compound, space group, functional, result, measured
TaVO5, Pm, DFT (r2SCAN), direction-averaged hole mass m_h (harmonic mean) 2.009 mₑ, -
NiO, R-3m, MS2, direction-averaged hole mass m_h (harmonic mean) 0.846 mₑ; largest on-site spin moment 1.563 μB, "ordered moment 2 μB (rhombohedral, for Ni, neutron diffraction); NiO (rocksalt, Fm-3m): hole mass 6 m_e"